Computed values

PtHfS₂Se₂ in Pm, monoclinic, nanosheet, 2 layers
functional: PBE+D3(BJ)
remark: doubtful
valence band maximum below the vacuum level: 4.93 eV

GaInNAs, thin film exposing the (11-20) face, about 7 Å thick (on the ordered crystal's own axes)
functional: GGA-PBEsol
valence band maximum below the vacuum level: 4.55 eV

AgAsO₂ in C2, monoclinic, (001) surface, 12.6 Å film
functional: r²SCAN
valence band maximum below the vacuum level: 5.25 eV

In₂AlSb₃ (indium aluminum antimonide) in P3m1, trigonal, (11-20) surface, 9.1 Å film
functional: GGA-PBEsol
valence band maximum below the vacuum level: 4.70 eV